DFT results

Task: estimate the SCAN+rVV10 result for Ge$_{2}$MgSSe$_{2}$ in P$\bar{3}$m1.
Answer: hole mass (harmonic mean over directions) 0.167 m_e